Mg₃S₄Zn [#65]
functional: HSEsol
calculated band-gap energy: 2.18 eV

BiCdIS₂ [#12]
functional: DFT-r2SCAN
heat of formation: -0.65 eV atom⁻¹

cubic perovskite calcium ferrate(IV) [#221]
functional: PET-OMat-S (machine-learned potential)
lowest zone-center optical phonon frequency (negative if imaginary): 85.64 cm^-1

CdZn4Te5 [R3m]
functional: DFT-PBEsol
elastic Debye temperature θD: 207.7 K